When IrCo4 (C2/m) is calculated with PET-OMat-S (machine-learned potential), the Voigt–Reuss–Hill shear modulus is 99.56 GPa, the Hill-averaged Young's modulus is 249.8 GPa, the Poisson's ratio from the Hill-averaged bulk and shear moduli is 0.255, the longitudinal acoustic velocity (polycrystalline average) is 4.996 km s⁻¹, the speed of sound (shear waves, polycrystal) is 2.865 km s⁻¹ and the Θ_D (elastic) is 417.2 K.

We ran PET-OMAD-S (machine-learned potential) on CdZnS2 (P4/mmm) (on the lattice of CdZnSe2) and found that its Voigt–Reuss–Hill shear modulus is 24.22 GPa, its Hill-averaged Young's modulus is 61.65 GPa, its c11 is 84.58 GPa, its c12 is 14.92 GPa, its c13 is 35.71 GPa and its c33 is 64.51 GPa.

When cubic CePd₂In (No. 225) is calculated with SevenNet-0 (machine-learned potential) (remark: doubtful: the cell is unstable against strain in DFT), the Voigt–Reuss–Hill shear modulus is 13.81 GPa, the Hill-averaged Young's modulus is 39.59 GPa, the c11 is 105.5 GPa, the c12 is 95.93 GPa, the c44 is 27.06 GPa and the Poisson's ratio from the Hill-averaged bulk and shear moduli is 0.433.

When orthorhombic Hf₄Fe₄Au₂Rh₂AlIn₃ (No. 42) is calculated with PET-OMat-S (machine-learned potential), the Voigt–Reuss–Hill shear modulus is 51.63 GPa, the Hill-averaged Young's modulus is 138.1 GPa, the Poisson's ratio from the Hill-averaged bulk and shear moduli is 0.338, the longitudinal acoustic velocity (polycrystalline average) is 4.186 km s⁻¹, the speed of sound (shear waves, polycrystal) is 2.073 km s⁻¹ and the Θ_D (elastic) is 272.2 K.

We ran PET-OMat-S (machine-learned potential) on tetragonal MnCd₂ (No. 123) (keeping the MnAl₂ lattice) and found that its Voigt–Reuss–Hill shear modulus is 89.66 GPa, its Hill-averaged Young's modulus is 242.9 GPa, its c11 is 498.4 GPa, its c12 is 152.6 GPa, its c13 is 196.7 GPa and its c33 is 423.0 GPa.

When cubic KGa₆ (No. 221) is calculated with r²SCAN, the Voigt–Reuss–Hill shear modulus is 9.00 GPa, the Hill-averaged Young's modulus is 24.88 GPa, the c11 is 84.15 GPa, the c12 is 10.55 GPa, the c44 is 1.48 GPa and the Poisson's ratio from the Hill-averaged bulk and shear moduli is 0.382.

When monoclinic La₆Sb₃PSe₂ (No. 12) is calculated with MACE-MPA-0 (machine-learned potential), the Voigt–Reuss–Hill shear modulus is 33.31 GPa, the Hill-averaged Young's modulus is 83.77 GPa, the Poisson's ratio from the Hill-averaged bulk and shear moduli is 0.257, the longitudinal acoustic velocity (polycrystalline average) is 4.089 km s⁻¹, the speed of sound (shear waves, polycrystal) is 2.338 km s⁻¹ and the Θ_D (elastic) is 244.9 K.

We ran PET-OMat-S (machine-learned potential) on SnGe5SeTe5 (Pm) and found that its Voigt–Reuss–Hill shear modulus is 18.30 GPa, its Hill-averaged Young's modulus is 45.74 GPa, its Poisson's ratio from the Hill-averaged bulk and shear moduli is 0.250, its longitudinal acoustic velocity (polycrystalline average) is 3.073 km s⁻¹, its speed of sound (shear waves, polycrystal) is 1.774 km s⁻¹ and its Θ_D (elastic) is 191.9 K.